First-principles data

Sr₂Pt₈Sb₅P₇ (#1)
functional: optB88-vdW
remark: doubtful: it includes the strain energy of another functional's geometry
SrPt₄Sb₆–SrPt₄P₆ mixing energy (C2/c endmembers as reference): 71.20 meV per atom